rev-vdW-DF2 predicts that an ordered monolayer of the carboxylic acid C12H22O2 (R-COOH → RCOO* + H*, R = undec-10-enyl, H* on a surface anion) on bare AlN(10-10) (3.24 molecules per nm², 1 per cell) (remark: this kind of calculation missed its lab check) has a coating thickness t (highest atom of the surface before coating to highest atom of the monolayer, H ignored) of 10.8 Å. rev-vdW-DF2 predicts that an ordered monolayer of the thiol C18H38S (R-SH → RS* + ½ H2, R = octadecyl) on adsorbate-free Re(0001) surface (5.08 molecules per nm², 1 per cell) (remark: this kind of calculation missed its lab check) has a coating thickness t (highest atom of the surface before coating to highest atom of the monolayer, H ignored) of 22.3 Å. rev-vdW-DF2 gives an ordered monolayer of the sulfonic acid C8H18O3S (R-SO3H → RSO3* + ½ H2, R = octyl) on adsorbate-free Ag(111) surface (3.97 molecules per nm², 2 per cell) (remark: this kind of calculation missed its lab check) a coating thickness t (highest atom of the surface before coating to highest atom of the monolayer, H ignored) of 10.5 Å. rev-vdW-DF2 predicts that an ordered monolayer of the thiol C6H6S (R-SH → RS* + ½ H2, R = phenyl) on bare WC(0001), ending in W (3.9 molecules per nm², 2 per cell) (remark: this kind of calculation missed its lab check; a ring has leant over, and binds through its carbons) has a coating thickness t (highest atom of the surface before coating to highest atom of the monolayer, H ignored) of 5.0 Å. rev-vdW-DF2 gives an ordered monolayer of the thiol C6H6S (R-SH → RS* + H*, R = phenyl, H* on a surface anion) on uncovered β-Ga2O3 (010) surface (4.37 molecules per nm², 3 per cell) (remark: this kind of calculation missed its lab check) a coating thickness t (highest atom of the surface before coating to highest atom of the monolayer, H ignored) of 5.3 Å. rev-vdW-DF2 gives an ordered monolayer of the amine C10H6F17N (R-NH2 → RNH2*, R = 1H,1H,2H,2H-perfluorodecyl) on bare monoclinic ZrO2(001) (1.86 molecules per nm², 1 per cell) (remark: this kind of calculation missed its lab check) a coating thickness t (highest atom of the surface before coating to highest atom of the monolayer, H ignored) of 8.2 Å. rev-vdW-DF2 gives an ordered monolayer of the carboxylic acid C8H8O2 (R-COOH → RCOO* + ½ H2, R = benzyl) on adsorbate-free Au(111) surface (4.58 molecules per nm², 2 per cell) (remark: this kind of calculation missed its lab check; without the herringbone reconstruction) a coating thickness t (highest atom of the surface before coating to highest atom of the monolayer, H ignored) of 7.5 Å. rev-vdW-DF2 predicts that an ordered monolayer of the thiol C12H10S (R-SH → RS* + ½ H2, R = biphenyl-4-yl) on bare Ni(111) (4.81 molecules per nm², 2 per cell) (remark: this kind of calculation missed its lab check) has a coating thickness t (highest atom of the surface before coating to highest atom of the monolayer, H ignored) of 10.1 Å. rev-vdW-DF2 predicts that an ordered monolayer of the amine C12H27N (R-NH2 → RNH2*, R = dodecyl) on Ta-terminated (0001) face of θ-TaN (4.48 molecules per nm², 1 per cell) (remark: this kind of calculation missed its lab check) has a coating thickness t (highest atom of the surface before coating to highest atom of the monolayer, H ignored) of 14.6 Å. rev-vdW-DF2 gives an ordered monolayer of the carboxylic acid C5H10O2 (R-COOH → RCOO* + ½ H2, R = butyl) on adsorbate-free Nb(110) surface (3.72 molecules per nm², 2 per cell) (remark: this kind of calculation missed its lab check; a carboxylate has bent over, and binds through its carbon too) a coating thickness t (highest atom of the surface before coating to highest atom of the monolayer, H ignored) of 5.4 Å. rev-vdW-DF2 predicts that an ordered monolayer of the carboxylic acid C7H5F9O2 (R-COOH → RCOO* + ½ H2, R = 1H,1H,2H,2H-perfluorohexyl) on adsorbate-free Ir(111) surface (2.24 molecules per nm², 1 per cell) (remark: this kind of calculation missed its lab check) has a coating thickness t (highest atom of the surface before coating to highest atom of the monolayer, H ignored) of 8.4 Å. rev-vdW-DF2 predicts that an ordered monolayer of the phosphonic acid C4H11O3P (R-PO(OH)2 → RPO3H* + H*, R = butyl, H* on a surface anion) on bare rutile SnO2(110) (3.11 molecules per nm², 2 per cell) (remark: this kind of calculation missed its lab check; sensitive to the slab's thickness; a proton has passed between the heads, so the equation gives their average form) has a coating thickness t (highest atom of the surface before coating to highest atom of the monolayer, H ignored) of 4.6 Å. rev-vdW-DF2 predicts that an ordered monolayer of the thiol C4H10S (R-SH → RS* + ½ H2, R = butyl) on bare (100) surface of ZrN (3.18 molecules per nm², 1 per cell) (remark: this kind of calculation missed its lab check) has a coating thickness t (highest atom of the surface before coating to highest atom of the monolayer, H ignored) of 4.6 Å. rev-vdW-DF2 predicts that an ordered monolayer of the thiol C6H6S (R-SH → RS* + H*, R = phenyl, H* on a surface anion) on bare tetragonal SrTiO3(001), TiO2-ended (3.3 molecules per nm², 1 per cell) (remark: this kind of calculation missed its lab check) has a coating thickness t (highest atom of the surface before coating to highest atom of the monolayer, H ignored) of 4.5 Å. rev-vdW-DF2 predicts that an ordered monolayer of the aminosilane C10H17NSi (O-H* + R-SiMe2(NMe2) → O-SiMe2R* + HNMe2, R = phenyl) on hydroxylated α-Al2O3(1-102), with 4.1 terminal OH and 4.1 bridging OH per nm² (2.05 molecules per nm², 1 per cell) (remark: this kind of calculation missed its lab check) has a coating thickness t (highest atom of the surface before coating to highest atom of the monolayer, H ignored) of 3.4 Å. rev-vdW-DF2 predicts that an ordered monolayer of the phosphonic acid C11H25O4P (R-PO(OH)2 → RPO3H* + H*, R = 11-hydroxyundecyl, H* on a surface anion) on pristine (110) surface of rutile TiO2 (2.61 molecules per nm², 1 per cell) (remark: this kind of calculation missed its lab check; sensitive to the slab's thickness) has a coating thickness t (highest atom of the surface before coating to highest atom of the monolayer, H ignored) of 8.9 Å.